r2SCAN predicts that V2Fe3Zn2 [Cmmm] has a states at the Fermi level per eV per atom of its element (V 3d) of 0.42, a states at the Fermi level per eV per atom of its element (Fe 3d) of 0.71 and a states at the Fermi level per eV per atom of its element (Zn 3d) of 0.007. r2SCAN+rVV10 predicts that K2Ge3Te5 [C2/m, monoclinic] has an electron density of states mass of 0.62 m_e, an effective density of conduction states at 300 K of 1.2e+19 per cm³, a distance to the next conduction band of 1.03 eV, a hole mass of 0.69 m_e, a hole density of states mass of 2.2 m_e and an effective density of valence states at 300 K of 8.4e+19 per cm³. r2SCAN predicts that Y4CNSe2 [P2/m, monoclinic] has an interband ε2 (3 eV) of 4.1 and an interband ε2 (5 eV) of 7.1. r2SCAN+rVV10 predicts that CaKSbCl6 [P312, trigonal] has a mean electron effective mass of 1.40 m_e.